GaN (P63/mmc) / HSE (remark: doubtful: it includes the strain energy of another functional's geometry) / relative energy vs. the wurtzite polymorph 634.8 meV per atom